Simulation summary

1. individual Co ad-atom on Co(0001) whose topmost layer has one in four atoms replaced by Zr: RPBE (remark: the added element's arrangement is assumed) distance to the nearest Co atom (at the easiest hop's saddle) 2.15 Å, height above the clean surface's outermost atom (at the easiest hop's saddle) 1.30 Å, Bader charge (at the easiest hop's saddle) -0.30 e, magnitude of its Hirshfeld spin moment (at the easiest hop's saddle) 1.89 μB